DFT results

Calculations on Mg2ZrTi (P4mm) with PBEsol yield a resistivity times mean free path, ρλ (in the basal plane) of 13.71 10⁻¹⁶ Ω m² and a resistivity times mean free path, ρλ (along c) of 31.86 10⁻¹⁶ Ω m².
With GLLB-SC, we obtain for Y2O2Se (P-3m1) (-1% uniaxial strain along [11-20]) a calculated smallest direct gap of 4.289 eV.
With HSE06, we obtain for SrPdAlSi2 (I-4m2) (remark: doubtful: it includes the strain energy of another functional's geometry) an energy of formation of -0.65 eV/atom.
Calculations on EuFCl (P4/nmm) with PBEsol (remark: without LO-TO splitting) yield a top optical phonon of 308 cm-1.
Calculations on GaAl2P3 (Immm) (on the lattice of GaAl2As3) with SG4 yield a density of states within about 0.2 eV of the Fermi level of 0.494 states/eV per atom.
Calculations on Th3Te3H3IBr2 (Cm) with r2SCAN+rVV10 yield a hole mass (harmonic mean over directions) of 0.897 m_e.
With r2SCAN, we obtain for Zn3WN4 (I-42m) a lattice constant a of 4.615 Å, a lattice constant c of 9.114 Å, a density of 7.460 g/cm³ and a mean distance to the nearest neighbour of 1.932 Å.
Calculations on Ti2InN (R3m) with RPA@r2SCAN yield an energy of formation of -1.08 eV/atom.